Q: What does r²SCAN give for a first-layer C_Si antisite with one dangling bond and three C nearest neighbors close to the SiO2 interface on the polar surfaces of 4H-SiC (model 4) (0.9 Å into the 4H-SiC from interface 1, the Si face, (0001), of 4H-SiC against SiO2, total charge 0, reaction: C-H + NH3 → C-NH2 + H2) (remark: one path at one site in one model; the bonds that change differ from those named; not checked against measurements)?
A: The initial-state energy relative to the isolated neutral passivated site and gas-phase NH3 is 0.29 eV, the saddle-point energy measured from the neutral passivated site and a gas-phase NH3 molecule at infinite separation is 4.09 eV and the ΔE of the final state (reference: passivated site alone at q = 0 and free NH3) is 1.21 eV.